We ran SOGGA on Sr2AgO2I [R-3m] and found that its m_h* (harmonic average over directions) is 0.649 m_e, its VRH shear modulus G is 18.31 GPa, its Young's modulus (Voigt–Reuss–Hill average) is 48.97 GPa, its elastic stiffness c11 is 80.83 GPa and its elastic stiffness c12 is 40.42 GPa.

When TeAsBr [#156] (on the lattice of TeAsI) is calculated with rev-vdW-DF2, the m_h* (harmonic average over directions) is 0.916 m_e.